Computed values

theta-TaN(0001) terminated by Ta, ordered monolayer of the phosphonic acid C4H11O3P (R-PO(OH)2 → RPO3H* + ½ H2, R = butyl), 2-molecule cell, 3.84 molecules/nm² by r2SCAN+rVV10 on rev-vdW-DF2 geometries (remark: not checked against measurements; the uncoated surface has a lower, rebuilt form; a head's P has sunk onto the metal, so it's no plain phosphonate; a proton has passed between the heads, so the equation gives their average form) => SAM formation energy per molecule vs the unfunctionalized surface and gas-phase precursor (negative if exothermic) -3.68 eV
clean (-111) surface of monoclinic ZrO2, ordered monolayer of the carboxylic acid C13H10O2 (R-COOH → RCOO* + H*, R = biphenyl-4-yl, H* on a surface anion), 2-molecule cell, 4.51 molecules/nm² by r2SCAN+rVV10 on rev-vdW-DF2 geometries (remark: not checked against measurements) => SAM formation energy per molecule vs the unfunctionalized surface and gas-phase precursor (negative if exothermic) -2.78 eV
bare α-Al2O3(1-102), ordered monolayer of the carboxylic acid C7H6O2 (R-COOH → RCOO* + H*, R = phenyl, H* on a surface anion), 4.11 molecules per nm², 2 per cell by BEEF-vdW on rev-vdW-DF2 geometries (remark: not checked against measurements) => SAM formation energy per molecule vs the unfunctionalized surface and gas-phase precursor (negative if exothermic) -2.89 eV
bare tetragonal SrTiO3(001), SrO-ended, ordered monolayer of the amine C10H6F17N (R-NH2 → RNH2*, R = 1H,1H,2H,2H-perfluorodecyl), 1-molecule cell, 3.3 molecules/nm² by rev-vdW-DF2 (remark: not checked against measurements) => SAM formation energy per molecule vs the unfunctionalized surface and gas-phase precursor (negative if exothermic) -1.26 eV, reaction energy per unit area relative to the uncoated surface and gas-phase molecules (negative = favorable) -4.2 eV/nm²
bare Pt(111) substrate, ordered monolayer of the phosphonic acid C4H11O3P (R-PO(OH)2 → RPO3H* + ½ H2, R = butyl), 1-molecule cell, 5 molecules/nm² by optB88-vdW on rev-vdW-DF2 geometries (remark: not checked against measurements; includes a rearrangement of the surface) => SAM formation energy per molecule vs the unfunctionalized surface and gas-phase precursor (negative if exothermic) -1.33 eV
bare rutile TiO2(110), ordered monolayer of the phosphonic acid C2H7O3P (R-PO(OH)2 → RPO3H* + H*, R = ethyl, H* on a surface anion), 1-molecule cell, 2.61 molecules/nm² by r2SCAN+rVV10 on rev-vdW-DF2 geometries (remark: not checked against measurements; sensitive to the slab's thickness) => SAM formation energy per molecule vs the unfunctionalized surface and gas-phase precursor (negative if exothermic) -2.96 eV
bare (100)-oriented TiN surface, ordered monolayer of the phosphonic acid C6H6F9O3P (R-PO(OH)2 → RPO3H* + ½ H2, R = 1H,1H,2H,2H-perfluorohexyl), 2-molecule cell, 3.2 molecules/nm² by BEEF-vdW on rev-vdW-DF2 geometries (remark: not checked against measurements) => SAM formation energy per molecule vs the unfunctionalized surface and gas-phase precursor (negative if exothermic) -3.16 eV, work function of the unfunctionalized surface 3.15 eV
bare Ta(110), ordered monolayer of the amine C4H11N (R-NH2 → RNH2*, R = butyl), 3.72 molecules per nm², 2 per cell by rev-vdW-DF2 (remark: not checked against measurements) => SAM formation energy per molecule vs the unfunctionalized surface and gas-phase precursor (negative if exothermic) -1.27 eV, reaction energy per unit area relative to the uncoated surface and gas-phase molecules (negative = favorable) -4.7 eV/nm², work function of the unfunctionalized surface 4.99 eV
bare Cu(100) substrate, ordered monolayer of the phosphonic acid C6H6F9O3P (R-PO(OH)2 → RPO3H* + ½ H2, R = 1H,1H,2H,2H-perfluorohexyl), 1-molecule cell, 2.63 molecules/nm² by rev-vdW-DF2 (remark: not checked against measurements) => SAM formation energy per molecule vs the unfunctionalized surface and gas-phase precursor (negative if exothermic) -1.88 eV, reaction energy per unit area relative to the uncoated surface and gas-phase molecules (negative = favorable) -4.9 eV/nm², work function of the unfunctionalized surface 4.81 eV
bare NiAl(110), ordered monolayer of the carboxylic acid C12H24O2 (R-COOH → RCOO* + ½ H2, R = undecyl), 4.33 molecules per nm², 1 per cell by optB88-vdW on rev-vdW-DF2 geometries (remark: not checked against measurements) => SAM formation energy per molecule vs the unfunctionalized surface and gas-phase precursor (negative if exothermic) -2.90 eV
wurtzite ZnO, clean (10-10) surface, ordered monolayer of the thiol C11H24OS (R-SH → RS* + H*, R = 11-hydroxyundecyl, H* on a surface anion), 3-molecule cell, 4.47 molecules/nm² by r2SCAN+rVV10 on rev-vdW-DF2 geometries (remark: not checked against measurements) => SAM formation energy per molecule vs the unfunctionalized surface and gas-phase precursor (negative if exothermic) -2.89 eV
bare (10-10)-oriented GaN surface, ordered monolayer of the alcohol C8H18O (R-OH → RO* + H*, R = octyl, H* on a surface anion), 2-molecule cell, 4.06 molecules/nm² by optB88-vdW on rev-vdW-DF2 geometries (remark: not checked against measurements) => SAM formation energy per molecule vs the unfunctionalized surface and gas-phase precursor (negative if exothermic) -3.37 eV